Calculations on Fe3AlInSi3 [P-1] with r2SCAN meta-GGA yield an energy of mixing from Fe3Al2Si3 and Fe3In2Si3 in the P-1 structure of -10.97 meV/atom.
Calculations on YBiC3N6 [R3c] with r2SCAN meta-GGA yield a volume of 17 Å³ per atom.
With Stillinger-Weber (force field), we obtain for the (100) face of orthorhombic Cd1 S1 Te2 Zn2 [No. 44] (film 12.6 angstroms in thickness) a surface energy of 0.7 J/m².
With AM05, we obtain for monoclinic I1 O2 Pb1 Sb1 [No. 11] a formation energy of -1.1 eV per atom.
With TASK, we obtain for monoclinic Hf2 S9 Se1 Sn3 [No. 8] a theoretical smallest direct gap of 1.928 eV.
Calculations on the (110) face of tetragonal Co1 Mn2 V3 [No. 123] (film 4.0 angstroms in thickness) with DFT (PBEsol) yield a density of states within about 0.2 eV of the Fermi level of 1.059 states/eV per atom and a largest spin moment on one atom of 0.000 μB.
Calculations on a slab cut parallel to the (100) plane of Fe1 Mo1 Ni1 Pt1 (thickness ≈ 7 Å, Mn substituted for the outermost Fe) with r2SCAN meta-GGA (remark: doubtful) yield a net magnetic moment of 0.7 μB per atom.
Calculations on rhombohedral Ba1 I1 Sb1 Sr1 [No. 160] with MS1 (remark: doubtful: it includes the strain energy of another functional's geometry) yield a formation energy of -1.5 eV per atom.
Calculations on the (010) face of monoclinic Ge1 Si5 [No. 11] (hydrogen-terminated film, 5.8 Å thick) with HSE03 yield a theoretical band gap of 2.0 eV.
Calculations on the (001) surface of Ca5Pd2 [C2/c] (7.6 Å film) with r2SCAN meta-GGA yield a theoretical band gap of 0.0 eV.
With DFT-LDA, we obtain for a neutral Co vacancy in C15 ZrCo2 [Fd-3m] (24-atom cell) a density of states within about 0.4 eV of the Fermi level of 1.310 states/eV per atom.
Calculations on a neutral Mg-on-Ca antisite in CaMg2PBi [P3m1] (45-atom cell) with r2SCAN meta-GGA yield a theoretical widest gap near the Fermi level of 0.867 eV and a theoretical gap between filled and empty levels of 0.867 eV.
With rVV10, we obtain for a neutral Te monovacancy in monoclinic copper(I) telluride [No. 12] (supercell size: 24 atoms, chemical potential limit: Te-rich) a formation energy of 1.5 eV.
Calculations on S substituting for O (site 3 of 3) in monoclinic Ca1 La2 O6 Zr1 [No. 14] (site fraction 1/24) with DFT (PBEsol) yield a theoretical widest gap near the Fermi level of 3.934 eV and a theoretical gap between filled and empty levels of 3.934 eV.
Calculations on a neutral La monovacancy (15-fold site) in monoclinic Ga1 La3 O1 [No. 12] (supercell of 30 atoms) with r2SCAN meta-GGA (remark: doubtful: the result may have an error that comes from the set-up or the analysis) yield a mean outward shift of the defect site's first shell of neighbours of 0.287 Å.
Calculations on a sheet of WSSe [Pnma] (1 layer) with rMS-RPBEl yield an ionization potential of 5.2 eV.